Computed values

When dicarbonyl(cyclopentadienyl)cobalt adsorbed on a-HfO₂ (6.7 OH/nm²) (1.19 nm² cell, gas at 10 Pa) is calculated with transition-state theory on HSE06-D3(BJ)//r2SCAN+rVV10 (remark: not checked against measurements; one patch of a glass that a learned potential made), the log10 of the equilibrium fractional coverage by the intact molecule, ignoring reactions (250 °C) is -4.0.